Calculated properties

tetragonal LiCuIn2S4 [I-4, tetragonal], V(Li) (q = 0), 40-atom cell, from the pure elements / HSE06 hybrid DFT (remark: doubtful: it includes the strain energy of another functional's geometry) / formation energy 3.78 eV
K2WCl4Br2 [I4/m], neutral Cl vacancy, 36-atom cell, from the pure elements / r2SCAN meta-GGA / formation energy 2.88 eV
Ba2SrCaO4 [P2/m], neutral Ca vacancy, 32-atom cell, from the pure elements / r2SCAN meta-GGA / formation energy 7.83 eV
rhombohedral ordered In0.875Al0.125As [R3m, rhombohedral], In(i) (q = 0), 48-atom cell, from the pure elements / DFT (PBEsol) / formation energy 2.26 eV
Y3Sn7 [Cmmm], neutral Sn vacancy (site 2 of 4), 30-atom cell, Y-rich / DFT-LDA (remark: doubtful: it includes the strain energy of another functional's geometry) / formation energy 1.17 eV
monoclinic Y4AsPSe2 [P2/m, monoclinic], Se(As) (q = 0), 32-atom cell, from the pure elements / r²SCAN+SOC (remark: doubtful: it includes the strain energy of another functional's geometry) / formation energy -0.29 eV
tetragonal Nb2MoSi2 [P4/mbm, tetragonal], C(i) (q = 0), 30-atom cell, from the pure elements / SevenNet-l3i5 (machine-learned potential) / formation energy 0.06 eV
hexagonal LaPtAs [P6_3/mmc, hexagonal], V(Pt) (q = 0), 24-atom cell, from the pure elements / MACE-MPA-0 (machine-learned potential) / formation energy 1.39 eV